Relaxed structures from a DFT study of Ga on Ge's site next to P on Ge's site in Ge (Fd-3m); at the measured lattice

They can include metastable forms, forms that only their symmetry keeps from distorting, and reference structures, such as a clean host or a free molecule. Many lattices were held, and may come from another functional. Learned potentials proposed many of the starting structures, and made any amorphous part.

A supercell with the defect (439 Ge and 1 P atoms, charge +1), relaxed in r2SCAN:
440
Lattice="-14.1427 8.4867 16.9735 -8.4855 -16.9732 -14.1446 5.6571 -5.6578 22.6313" pbc="T T T"
Ge -7.779 -13.438 -10.609
Ge -12.02 -14.852 -9.194
Ge -7.778 -16.267 -7.78
Ge -10.608 -13.435 -7.782
Ge -6.363 -17.68 -6.365
Ge -9.191 -14.851 -6.365
Ge -12.02 -12.022 -6.365
Ge -6.363 -12.023 -6.364
Ge -13.436 -13.437 -4.951
Ge -7.779 -13.436 -4.95
Ge -10.608 -10.608 -4.951
Ge -4.95 -10.608 -4.951
Ge -12.021 -14.851 -3.536
Ge -6.364 -14.851 -3.536
Ge -14.849 -12.023 -3.536
Ge -9.193 -12.022 -3.536
Ge -12.02 -9.194 -3.536
Ge -6.364 -9.194 -3.536
Ge -3.536 -6.365 -3.536
Ge -7.779 -16.265 -2.122
Ge -10.607 -13.437 -2.123
Ge -4.951 -13.437 -2.122
Ge -13.436 -10.608 -2.122
Ge -7.779 -10.609 -2.123
Ge -10.607 -7.779 -2.122
Ge -4.951 -7.78 -2.123
Ge -2.122 -4.951 -2.123
Ge -6.364 -17.681 -0.707
Ge -9.192 -14.852 -0.707
Ge -12.02 -12.023 -0.705
Ge -6.363 -12.023 -0.707
Ge -14.85 -9.194 -0.706
Ge -9.192 -9.194 -0.706
Ge -3.534 -9.194 -0.707
Ge -6.363 -6.365 -0.706
Ge -3.534 -3.536 -0.705
Ge -10.607 -16.266 0.707
Ge -4.949 -16.267 0.706
Ge -13.436 -13.437 0.706
Ge -7.779 -13.437 0.706
Ge -16.265 -10.608 0.707
Ge -10.605 -10.608 0.708
Ge -4.95 -10.608 0.705
Ge -13.437 -7.778 0.706
Ge -7.78 -7.779 0.706
Ge -2.122 -7.779 0.705
Ge -4.951 -4.953 0.708
Ge -10.609 -4.95 0.707
Ge -2.122 -2.122 0.706
Ge -9.193 -17.682 2.121
Ge -12.021 -14.851 2.121
Ge -6.367 -14.856 2.118
Ge -14.849 -12.022 2.123
Ge -9.188 -12.025 2.127
Ge -3.535 -12.022 2.117
Ge -17.677 -9.194 2.122
Ge -12.02 -9.193 2.123
Ge -6.362 -9.195 2.121
Ge -14.849 -6.364 2.123
Ge -9.192 -6.364 2.122
Ge -3.533 -6.369 2.126
Ge -6.363 -3.536 2.123
Ge -0.707 -3.536 2.121
Ge -3.535 -0.707 2.122
Ge -4.949 -19.096 3.535
Ge -7.78 -16.267 3.535
Ge -10.608 -13.437 3.536
Ge -4.952 -13.439 3.525
Ge -19.092 -10.608 3.536
Ge -13.435 -10.608 3.535
Ge -7.77 -10.604 3.545
Ge -2.119 -10.606 3.524
Ge -21.922 -7.78 3.535
Ge -16.264 -7.78 3.535
Ge -10.606 -7.779 3.535
Ge -4.955 -7.787 3.544
Ge -13.435 -4.95 3.535
Ge -7.779 -4.951 3.535
Ge -2.122 -4.949 3.535
Ge -10.607 -2.122 3.535
Ge -4.95 -2.122 3.536
Ge -2.122 0.707 3.536
Ge -6.367 -17.685 4.948
Ge -9.197 -14.855 4.947
Ge -0.702 -6.359 4.946
Ge -3.535 -20.509 4.951
Ge -3.557 -14.845 4.959
Ge -17.677 -12.023 4.95
Ge -12.021 -12.023 4.951
Ge -6.357 -12.045 4.959
Ge -20.506 -9.194 4.951
Ge -14.849 -9.194 4.951
Ge -9.192 -9.195 4.952
Ge -3.512 -9.199 4.956
Ge -17.677 -6.365 4.951
Ge -12.02 -6.365 4.951
Ge -6.362 -6.364 4.952
Ge -14.849 -3.537 4.951
Ge -9.192 -3.536 4.951
Ge -3.535 -3.536 4.951
Ge -6.363 -0.707 4.95
Ge -0.706 -0.707 4.951
Ge -10.609 -16.266 6.365
Ge -4.951 -16.277 6.364
Ge -13.436 -13.438 6.364
Ge -7.791 -13.439 6.364
Ge -2.138 -13.419 6.381
Ge -16.265 -10.608 6.364
Ge -10.608 -10.608 6.364
Ge -4.931 -10.624 6.382
Ge -19.093 -7.779 6.364
Ge -13.436 -7.778 6.364
Ge -7.769 -7.789 6.361
Ge -2.119 -7.766 6.363
Ge -16.264 -4.951 6.365
Ge -10.605 -4.952 6.364
Ge -4.951 -4.95 6.364
Ge 0.707 -4.949 6.365
Ge -13.436 -2.121 6.364
Ge -7.78 -2.121 6.364
Ge -2.122 -2.122 6.365
Ge -4.951 0.708 6.364
Ge -9.188 -17.675 7.778
Ge -3.536 -17.686 7.78
Ge -12.021 -14.852 7.779
Ge -6.358 -14.845 7.759
Ge -14.849 -12.023 7.78
Ge -9.198 -12.023 7.78
P -3.536 -12.023 7.78
Ge -17.678 -9.193 7.78
Ge -12.021 -9.194 7.78
Ge -6.356 -9.201 7.801
Ge -0.712 -9.199 7.757
Ge -20.506 -6.365 7.78
Ge -14.849 -6.364 7.78
Ge -9.187 -6.37 7.782
Ge -3.535 -6.36 7.78
Ge -17.677 -3.537 7.781
Ge -12.02 -3.536 7.781
Ge -6.363 -3.536 7.781
Ge -0.707 -3.536 7.78
Ge -14.849 -0.708 7.781
Ge -9.193 -0.706 7.78
Ge -3.535 -0.708 7.78
Ge -6.364 2.122 7.78
Ge -4.952 -19.097 9.195
Ge -7.771 -16.258 9.198
Ge -2.121 -16.278 9.195
Ge -10.609 -13.438 9.195
Ge -4.934 -13.421 9.177
Ge -19.093 -10.608 9.194
Ge -13.436 -10.608 9.194
Ge -7.79 -10.607 9.195
Ge -2.138 -10.625 9.174
Ge -16.265 -7.779 9.193
Ge -10.609 -7.779 9.193
Ge -4.951 -7.768 9.195
Ge 0.699 -7.788 9.198
Ge -19.093 -4.951 9.194
Ge -13.436 -4.95 9.193
Ge -7.779 -4.949 9.193
Ge -2.121 -4.949 9.194
Ge -16.264 -2.122 9.194
Ge -10.608 -2.121 9.193
Ge -4.95 -2.121 9.194
Ge 0.707 -2.122 9.194
Ge -13.435 0.707 9.193
Ge -7.779 0.707 9.193
Ge -2.122 0.708 9.194
Ge -3.535 -20.509 10.609
Ge -6.362 -17.681 10.608
Ge -9.193 -14.85 10.609
Ge -3.514 -14.845 10.602
Ge -17.679 -12.023 10.608
Ge -12.022 -12.022 10.609
Ge -6.358 -12.001 10.603
Ge -0.715 -12.044 10.601
Ge -14.85 -9.193 10.609
Ge -9.198 -9.189 10.613
Ge -3.558 -9.202 10.602
Ge -17.677 -6.365 10.609
Ge -12.022 -6.364 10.609
Ge -6.369 -6.36 10.613
Ge -0.708 -6.364 10.608
Ge -14.849 -3.536 10.609
Ge -9.194 -3.536 10.609
Ge -3.537 -3.535 10.609
Ge 2.122 -3.536 10.609
Ge -17.677 -0.707 10.609
Ge -12.021 -0.707 10.609
Ge -6.364 -0.707 10.609
Ge -0.707 -0.707 10.609
Ge -14.85 2.121 10.608
Ge -9.192 2.122 10.609
Ge -7.779 -19.095 12.023
Ge -10.607 -16.267 12.022
Ge -4.954 -16.257 12.014
Ge -13.437 -13.437 12.023
Ge -7.771 -13.442 12.014
Ge -2.121 -13.439 12.034
Ge -16.264 -10.609 12.023
Ge -10.609 -10.609 12.023
Ge -4.952 -10.608 12.034
Ge 0.698 -10.604 12.013
Ge -19.093 -7.779 12.023
Ge -13.436 -7.78 12.022
Ge -7.781 -7.778 12.024
Ge -2.118 -7.789 12.013
Ge -16.264 -4.95 12.023
Ge -10.608 -4.951 12.022
Ge 0.707 -4.951 12.022
Ge -4.951 -4.949 12.023
Ge -13.436 -2.122 12.023
Ge -7.779 -2.122 12.022
Ge -2.123 -2.121 12.023
Ge -16.265 0.708 12.023
Ge -10.607 0.707 12.023
Ge -4.95 0.707 12.022
Ge -13.436 3.537 12.023
Ge -7.779 3.536 12.023
Ge -9.193 -17.681 13.438
Ge -3.533 -17.676 13.433
Ge -12.021 -14.85 13.438
Ge -6.363 -14.851 13.438
Ge -0.703 -14.856 13.442
Ge -14.848 -12.023 13.437
Ge -9.188 -12.02 13.433
Ge -3.536 -12.023 13.443
Ge -17.678 -9.193 13.439
Ge -12.02 -9.193 13.438
Ge -6.368 -9.19 13.442
Ge -0.708 -9.195 13.437
Ge -14.849 -6.364 13.439
Ge -9.193 -6.364 13.439
Ge -3.537 -6.37 13.433
Ge 2.121 -6.365 13.437
Ge -17.678 -3.536 13.438
Ge -12.021 -3.535 13.439
Ge -6.364 -3.536 13.438
Ge -0.707 -3.536 13.438
Ge -14.85 -0.707 13.438
Ge -9.192 -0.707 13.439
Ge -3.535 -0.708 13.437
Ge -12.021 2.122 13.438
Ge -6.364 2.122 13.439
Ge -9.193 4.951 13.438
Ge -10.604 -13.438 14.849
Ge -2.121 -4.953 14.849
Ge -7.78 -16.267 14.852
Ge -2.123 -16.266 14.852
Ge -16.263 -13.437 14.852
Ge -4.951 -13.438 14.854
Ge 0.706 -13.436 14.852
Ge -19.093 -10.609 14.851
Ge -13.435 -10.609 14.851
Ge -7.779 -10.609 14.852
Ge -2.121 -10.607 14.853
Ge -16.264 -7.78 14.85
Ge -10.607 -7.78 14.852
Ge -4.949 -7.779 14.852
Ge 0.707 -7.779 14.851
Ge -13.436 -4.951 14.85
Ge -7.778 -4.951 14.852
Ge -16.265 -2.121 14.851
Ge -10.608 -2.122 14.85
Ge -4.95 -2.122 14.851
Ge 0.707 -2.122 14.851
Ge -13.437 0.707 14.851
Ge -7.779 0.707 14.85
Ge -10.608 3.537 14.851
Ge -13.436 6.365 14.851
Ge -14.849 -14.852 16.266
Ge -9.192 -14.851 16.267
Ge -3.535 -14.851 16.267
Ge -17.679 -12.022 16.267
Ge -12.02 -12.022 16.265
Ge -6.364 -12.022 16.267
Ge -0.707 -12.022 16.267
Ge -14.85 -9.193 16.267
Ge -9.193 -9.193 16.266
Ge -3.535 -9.193 16.267
Ge 2.122 -9.193 16.266
Ge -17.678 -6.364 16.267
Ge -12.022 -6.364 16.266
Ge -6.364 -6.364 16.266
Ge -0.707 -6.365 16.266
Ge -14.849 -3.535 16.266
Ge -9.194 -3.535 16.268
Ge -3.536 -3.537 16.265
Ge 2.122 -3.536 16.266
Ge -12.02 -0.706 16.267
Ge -6.364 -0.707 16.266
Ge -14.848 2.122 16.266
Ge -9.192 2.122 16.267
Ge -12.02 4.951 16.266
Ge -10.607 -16.267 17.68
Ge -13.436 -13.437 17.679
Ge -7.778 -13.438 17.68
Ge -2.122 -13.437 17.68
Ge -16.264 -10.605 17.683
Ge -10.607 -10.608 17.68
Ge -4.95 -10.609 17.68
Ge 0.707 -10.608 17.68
Ge -13.435 -7.78 17.68
Ge -7.779 -7.779 17.68
Ge -2.121 -7.78 17.68
Ge 3.535 -7.779 17.68
Ge -16.263 -4.952 17.678
Ge -10.61 -4.951 17.683
Ge -4.95 -4.95 17.68
Ge 0.708 -4.951 17.68
Ge -13.435 -2.123 17.679
Ge -7.779 -2.122 17.68
Ge -2.122 -2.122 17.68
Ge -10.606 0.707 17.68
Ge -4.95 0.708 17.68
Ge -13.436 3.536 17.68
Ge -7.778 3.536 17.68
Ge -12.02 -14.852 19.096
Ge -14.85 -12.021 19.096
Ge -9.192 -12.023 19.096
Ge -3.535 -12.023 19.096
Ge -17.68 -9.188 19.101
Ge -12.021 -9.193 19.095
Ge -6.363 -9.194 19.096
Ge -0.706 -9.194 19.095
Ge -14.85 -6.363 19.095
Ge -9.193 -6.364 19.096
Ge -3.535 -6.365 19.096
Ge 2.122 -6.365 19.096
Ge -12.025 -3.533 19.1
Ge -6.364 -3.535 19.095
Ge -0.707 -3.537 19.095
Ge -14.845 -0.703 19.09
Ge -9.192 -0.707 19.095
Ge -3.536 -0.707 19.095
Ge -12.019 2.123 19.093
Ge -6.364 2.122 19.095
Ge -16.264 -13.437 20.509
Ge -10.607 -13.437 20.509
Ge -13.435 -10.607 20.509
Ge -7.779 -10.608 20.509
Ge -2.122 -10.608 20.51
Ge -16.26 -7.77 20.519
Ge -10.608 -7.78 20.509
Ge -4.95 -7.779 20.51
Ge 0.707 -7.78 20.51
Ge -13.444 -4.955 20.518
Ge -7.779 -4.951 20.509
Ge -2.122 -4.95 20.51
Ge 3.536 -4.951 20.509
Ge -10.606 -2.123 20.509
Ge -4.951 -2.121 20.509
Ge 0.706 -2.122 20.51
Ge -13.434 0.709 20.507
Ge -7.779 0.706 20.509
Ge -10.608 3.537 20.509
Ge -13.436 6.365 20.509
Ge -14.85 -14.851 21.925
Ge -12.021 -12.022 21.925
Ge -6.364 -12.022 21.925
Ge -14.85 -9.194 21.925
Ge -9.193 -9.193 21.925
Ge -3.536 -9.194 21.925
Ge -12.02 -6.363 21.925
Ge -6.364 -6.364 21.924
Ge -0.707 -6.365 21.925
Ge 4.951 -6.364 21.925
Ge -14.855 -3.513 21.93
Ge -9.192 -3.536 21.924
Ge -3.535 -3.535 21.924
Ge 2.121 -3.537 21.924
Ge -12.015 -0.703 21.92
Ge -6.364 -0.707 21.924
Ge -9.191 2.122 21.924
Ge -12.021 4.952 21.924
Ge -13.435 -13.437 23.337
Ge -16.263 -10.609 23.338
Ge -10.61 -10.606 23.337
Ge -13.444 -7.77 23.335
Ge -7.779 -7.78 23.338
Ge -2.123 -7.779 23.338
Ge -10.606 -4.951 23.338
Ge -4.95 -4.951 23.338
Ge 0.706 -4.95 23.338
Ge -13.423 -2.119 23.336
Ge -7.778 -2.122 23.339
Ge -2.12 -2.12 23.339
Ge -10.606 0.708 23.339
Ge -4.95 0.707 23.339
Ge -7.779 3.536 23.339
Ge -14.849 -12.022 24.754
Ge -12.026 -9.188 24.756
Ge -6.363 -9.194 24.753
Ge -14.857 -6.358 24.775
Ge -9.192 -6.364 24.755
Ge -3.534 -6.365 24.753
Ge -12.017 -3.536 24.753
Ge -6.363 -3.535 24.754
Ge -0.706 -3.536 24.753
Ge -9.193 -0.707 24.753
Ge -3.535 -0.706 24.754
Ge -12.026 2.117 24.751
Ge -6.364 2.122 24.753
Ge -13.436 -10.61 26.165
Ge -10.607 -7.78 26.166
Ge -13.424 -4.952 26.169
Ge -7.779 -4.951 26.166
Ge -2.121 -4.951 26.167
Ge -10.606 -2.121 26.168
Ge -4.95 -2.122 26.166
Ge -7.779 0.708 26.167
Ge -10.61 3.534 26.168
Ge -14.846 -9.198 27.586
Ge -12.017 -6.369 27.586
Ge -6.364 -6.365 27.582
Ge -9.192 -3.536 27.583
Ge -3.535 -3.536 27.582
Ge -12.02 -0.708 27.581
Ge -6.364 -0.707 27.582
Ge -9.192 2.121 27.582
Ge -13.435 -7.78 28.997
Ge -10.606 -4.95 28.996
Ge -4.95 -4.95 28.996
Ge -7.778 -2.122 28.996
Ge -2.122 -2.122 28.996
Ge -10.607 0.707 28.997
Ge -4.95 0.707 28.996
Ge -12.026 -3.538 30.406
Ge -6.363 -3.536 30.411
Ge -9.192 -0.708 30.41
Ge -3.535 -0.707 30.411
Ge -10.61 -2.121 31.822
Ge -4.95 -2.122 31.825
Ge -7.779 0.708 31.825
Ge -10.607 3.536 31.825
Ge -6.363 -0.708 33.24
Ge -9.193 2.122 33.24
Ge -4.95 0.708 34.654
Ge -9.193 -0.707 36.069
